First-principles data

- bare Al(111), ordered monolayer of the phosphonic acid C12H27O3P (R-PO(OH)2 → RPO3H* + ½ H2, R = dodecyl), 3.63 molecules per nm², 1 per cell: rev-vdW-DF2 (remark: this kind of calculation missed its lab check; such changes were mostly too negative; a thicker slab binds a little more weakly) Φ_coated − Φ_uncoated -1.70 eV